| Compound | Space group | Method | Remark | Lead of parallel spins over the best other order [meV per magnetic atom] |
|---|---|---|---|---|
| Ti7Ta2C6 | R-3, #148 | DFT (r2SCAN) | the magnetic order is undecided | 1 |
| Ag2Ga3Cl13 | Cm, #8 | r2SCAN+rVV10 | - | -2 |
| Ba3Ir2O9 | R-3m, #166 | DFT (r2SCAN) | - | -139 |
| LiMn2Ge2 | I4/mmm | DFT (r2SCAN) | - | -188.3 |
| Ca5Mn2AgBi5 | C2 | r2SCAN+rVV10 | - | -65 |
| K2RuTaO6 | P4/mmm, #123 | DFT (r2SCAN) | - | -278 |
| Mn(HCO3)2 | C2/c | r2SCAN+U+rVV10 | - | -3.8 |
| CdTcI2Cl4 | P-1, #2 | r2SCAN+rVV10 | - | -29 |
| KNiO2 | P212121, #19 | r2SCAN+U | - | -175 |
| Li3Co5O8 | R-3m, #166 | r2SCAN+U | - | -108.1 |
| Li4ZnIrO6 | C2, #5 | DFT (r2SCAN) | - | -50 |
| V5F12 | P312 | r2SCAN+U | - | -35.7 |
| NaRuO3 | Pnna | DFT (r2SCAN) | - | -265 |
| CuNi(BO3)F | Pc, #7 | r2SCAN+U | - | -13 |
| RbFeTe2 | F222 | r2SCAN+rVV10 | - | -325 |
| Li4Mn2As3 | Imm2 | DFT (r2SCAN) | - | 30 |